First-principles data

ωB97M-V//r2SCAN+rVV10 predicts that MoCl5 on amorphous Al2O3 with 7.2 OH/nm² (molecular adsorption, coverage 0.90 nm⁻²) (remark: not checked against measurements; one small patch, and a learned potential made the glass; the surface is metastable, as it has a lower form) has an adsorption energy, negative when adsorption is favourable of -1.97 eV.
rev-vdW-DF2 predicts that AlFI2 adsorbed on Al/Ir-terminated IrAl(110) (remark: this method missed its lab check; some starts fell apart, so it may be short-lived) has a surface binding energy of the adsorbate, Eb (negative if bound) of -3.17 eV and an E_form using solid Al and HF, HI and H2 gases as references of -6.21 eV.
RPBE-D3//r2SCAN+rVV10 predicts that adsorption structure of W(CO)6 on bare, non-hydroxylated m-ZrO2(-111) (molecular adsorption, coverage 0.75 nm⁻²) (remark: not checked against measurements) has an adsorption energy, negative when adsorption is favourable of -0.57 eV.
rev-vdW-DF2//r2SCAN+rVV10 gives TiCl4 on the rutile SnO2(110) facet, hydroxylated with 4.7 terminal and 4.7 bridging OH per nm² (molecular adsorption, coverage 0.78 nm⁻²) (remark: not checked against measurements; depends on the slab's thickness) an adsorption energy, negative when adsorption is favourable of -0.62 eV.